Simulation summary

formula & symmetry & case & functional & remark & result \\
\hline
SnAg$_{2}$SbSe$_{4}$ & P2/m & - & r2SCAN meta-GGA & - & density of states within about 0.2 eV of the Fermi level 0.209 states/eV per atom \\
ordered Ba$_{0.5}$Ca$_{0.5}$Te & P4/mmm & - & SCAN & - & volume 38.9 Å³/atom \\
TiPtO4 & Cmmm & - & DFT-LDA & doubtful: it includes the strain energy of another functional's geometry & energy of formation -2.12 eV/atom \\
barium ruthenate & P2$_{1}$/m & - & rSCAN & - & energy of formation -1.90 eV/atom \\
TiIrCuAl5 & P3m1 & +1% biaxial strain in the (0001) plane & r2SCAN meta-GGA & - & density of states within about 0.2 eV of the Fermi level 0.427 states/eV per atom; energy relative to the unstrained cell 2.220 meV/atom; mean in-plane stress, positive in tension 2.014 GPa \\
SnTi$_{3}$ & Pm$\bar{3}$m & (110) biaxial strain, ε = -1.2% & r2SCAN meta-GGA & doubtful & mean Fermi velocity 1.912 10⁵ m/s \\
Al$_{5}$NiCoRu$_{3}$ & P4mm & pressure: 8 GPa & HSE06 hybrid DFT & - & density of states within about 0.2 eV of the Fermi level 0.306 states/eV per atom \\
ScLuCs$_{2}$S$_{4}$ & R$\bar{3}$m & - & DFT (PBEsol) & - & elastic constant C13 27.36 GPa; elastic constant C33 106.2 GPa; elastic constant C44 29.99 GPa; Poisson's ratio (Hill average) 0.243; longitudinal speed of sound in a polycrystal 4.257 km/s; transverse speed of sound in a polycrystal 2.481 km/s \\
AlGa$_{2}$NAs$_{2}$ & P3m1 & - & PET-OMat-S (machine-learned potential) & - & energy of formation -0.19 eV/atom \\
ordered SnS$_{1.5}$Se$_{0.5}$ & Pm & - & DFT-LDA & doubtful: it includes the strain energy of another functional's geometry & energy relative to the P-1 order 1.868 meV/atom \\
MgCdHg4Se2Te4 & C2 & - & HSE06 hybrid DFT & - & mean electron mass 0.32 m_e \\
AlYGeO$_{5}$ & Pbam & - & HSE06+BSE & - & refractive index at 589 nm with excitons 1.959 \\
In$_{3}$B$_{3}$N$_{4}$P$_{2}$ & Amm2 & - & SCAN+rVV10 & - & density of states within about 0.4 eV of the Fermi level 0.170 states/eV per atom \\
Nb3CN2 & Immm & +3% shear strain between [010] and [001] & DFT (PBEsol) & - & density of states within about 0.2 eV of the Fermi level 0.423 states/eV per atom; energy relative to the unstrained cell 3.787 meV/atom; shear stress 3.609 GPa \\
ScHf3C2Te2 & P-3m1 & P-3m1 order with 17% unlike pairs & HSE06 hybrid DFT & - & theoretical band gap 0.00 eV \\
CsNaTlPO4 & I-4 & - & HSE06 hybrid DFT & - & volume 17.9 Å³/atom \\